First-principles data

Formula, Case, Theory, Remark, Result
α-cristobalite SiO2(101) with 4.9 single silanols per nm², "C atom (in a molecule with no bond to the surface; bonded to 3 H and C; one of 4 alike) of intact adsorbed Si(OEt)4, coverage 0.61 per nm²", HSE06 ΔSCF on r²SCAN+rVV10 geometries, "its lab check passed, but had no case like this", "core-level C 1s binding energy (from the vacuum level of the adsorbate-free surface, calibrated to one measured line) 290.66 eV"
a-InGaZnO4 slab with 6.9 surface OH per nm², "MoO2Cl2 adsorbed on a full inhibitor layer of butanethiol (bound by BuSH + OH* → C4H9S* + H2O; 5.2 per nm²), less one molecule per cell,, 1.16 nm² of surface per supercell", optB88-vdW//r²SCAN+rVV10, not checked against measurements; one patch of a glass that a learned potential made; the slab has a lower form, molecular adsorption energy (negative if bound) -0.65 eV
BBB adsorbed on Ru(0001), -, r²SCAN+rVV10//rev-vdW-DF2, the same calculation in rev-vdW-DF2 missed its lab check, formation energy (against BH3(g) and H2(g)) -4.30 eV
"slab model of the tetragonal HfO2 (110) surface (P42/nmc, free-standing, 5 cation layers)", "orientation given in the axes of a 3.6 × 3.6 × 5.2 Å cell, both faces clean, constrained to its original symmetry", r²SCAN on r²SCAN+rVV10 geometries, not checked against measurements; keeps its phase only while its symmetry is held, surface energy (mean of both faces) 2.09 J/m2; energy relative to the bulk monoclinic (P21/c) phase 825.5 meV per cation; magnitude of the difference between its faces' vacuum levels 0.00 eV